Calculated properties

monoclinic Hg₂Zn₃Se₃Te₂ (Cm) by PBEsol → Hill shear modulus 20.40 GPa, E_Hill 54.23 GPa, νH 0.329, isotropic aggregate VP 3.450 km s⁻¹, polycrystalline transverse sound velocity 1.742 km s⁻¹, Debye temperature from elastic constants 194.0 K
monoclinic Ca₃Ni₂Ga₃(010) slab (C2/m), t_film = 4.1 Å by r²SCAN → surface energy γ 0.96 J m-2
orthorhombic Mg₂Pd₃Cu₃ (Pmmm), Zn on the Cu site (ZnCu) (next to 4 Cu, 4 Mg and 4 Pd), 1 out of 12 by HSE06 (remark: doubtful: it includes the strain energy of another functional's geometry) → energy of substitution -0.26 eV
tetragonal ordered NiZr₀.₈₇₅Ti₀.₁₂₅ (I4/mmm) by r²SCAN → enthalpy of formation -0.34 eV/atom